* orthorhombic CoPd2Pt2Ni4 (space group Imm2): LDA (VWN) magnetic moment per atom 0.66 Bohr magnetons per atom
* FePd2Zn, (110)-cut slab, ≈8 Å thick, Zn → In substitution at the outermost Zn sites: HSE magnetic moment per atom 0.90 Bohr magnetons per atom
* tetragonal USbS (space group P4/nmm), (100) surface plane, 4.0 Å thick: r²SCAN magnetic moment per atom 1.00 Bohr magnetons per atom
* monoclinic CoPt3Cu3Ni (space group C2): GGA-PBEsol (remark: doubtful: it relaxed to a cell whose proportions differ from the given one's by over 8%) magnetic moment per atom 0.37 Bohr magnetons per atom
* Gd2AgZn (space group P4/mmm), (110) surface, 5.1 Å film: HSE magnetic moment per atom 4.09 Bohr magnetons per atom
* ZrCoPt2, (100)-cut slab, thickness ≈ 8 Å, indexed as {110} in the underlying tetragonal cell: r²SCAN magnetic moment per atom 0.36 Bohr magnetons per atom
* CoPt2Ni (space group Pmm2): DFT-LDA magnetic moment per atom 0.80 Bohr magnetons per atom
* monoclinic Co3PdNi6 (space group P21/m), (010) surface plane, 7.0 Å thick: AM05 magnetic moment per atom 0.99 Bohr magnetons per atom
* monoclinic SrCaNi4F12 (space group C2/m): r²SCAN magnetic moment per atom 0.44 Bohr magnetons per atom
* Pt2Pd3Zn2, (100) film, about 13 Å thick (on the ordered crystal's own axes), with Ni for the outermost Pd: GGA-PBEsol magnetic moment per atom 0.09 Bohr magnetons per atom
* monoclinic Ta10CoIr (space group C2/m): r²SCAN magnetic moment per atom 0.07 Bohr magnetons per atom
* tetragonal VGeO4 (space group I41md), (110) surface plane, 4.4 Å thick: HSE magnetic moment per atom 0.17 Bohr magnetons per atom
* CoCu4, (0001)-cut slab, ~10 Å thick ({111} of the parent cubic lattice): r²SCAN magnetic moment per atom 0.35 Bohr magnetons per atom
* triclinic KAgReBr3Cl3 (space group P1): HSE magnetic moment per atom 0.33 Bohr magnetons per atom
* orthorhombic Cs2CuMnI2Cl4 (space group Fmmm): TM magnetic moment per atom 0.40 Bohr magnetons per atom
* hexagonal CeAgGe (space group P63mc): PBEsol+SOC magnetic moment per atom 0.31 Bohr magnetons per atom
* tetragonal Rb2MnF5 (space group P4/mmm): TM (remark: not the ground state) magnetic moment per atom 0.50 Bohr magnetons per atom
* monoclinic Tl2ReCl2Br4 (space group C2/m), (110) surface plane, 11.5 Å thick: r²SCAN (remark: not the ground state) magnetic moment per atom 0.33 Bohr magnetons per atom
* UHg2 (space group P6/mmm), (11-20) surface, 5.1 Å film: GGA-PBEsol magnetic moment per atom 1.20 Bohr magnetons per atom
* tetragonal NpCuPO (space group P4/nmm), (100) surface plane, 5.6 Å thick: optPBE-vdW magnetic moment per atom 0.79 Bohr magnetons per atom
* tetragonal FeGa2Se4 (space group I-42m): r²SCAN magnetic moment per atom 0.57 Bohr magnetons per atom
* monoclinic Mn2Al5Cd7 (space group C2): TASK magnetic moment per atom 0.47 Bohr magnetons per atom
* cubic chromium nitride, (001) surface plane, 6.1 Å thick: PBEsol+SOC (remark: not the ground state) magnetic moment per atom 1.29 Bohr magnetons per atom
* orthorhombic RuCo3Cu4Au (space group Imm2): r²SCAN magnetic moment per atom 0.83 Bohr magnetons per atom